At the rev-vdW-DF2 level, the CHCHC/Ni(111) adsorption system shows a d(C_ads–Ni_surf), shortest of 1.82 Å, a longest C-C bond length in the adsorbate of 1.44 Å and a max. C-H bond length (adsorbate) of 1.11 Å.